{"formula": "TiTaWVC2", "sg": "Pm", "case": "1 + 1 superlattice", "xc": "r²SCAN", "density of states within about 0.4 eV of the Fermi level [states/eV per atom]": 0.384}
{"formula": "Zr2GeSiO8", "sg": "Pm", "xc": "GW (G0W0@PBEsol)", "calculated band gap [eV]": 4.28}
{"formula": "BiSnSbS4", "case": "freestanding sheet, parallel-stacked bilayer, S on top of S", "xc": "rev-vdW-DF2", "calculated smallest direct gap [eV]": 0.838}
{"formula": "GaInSTe", "case": "freestanding sheet, 2L, θ = 180°, S atop Te", "xc": "PBE+D3(BJ)", "calculated band gap [eV]": 0.89}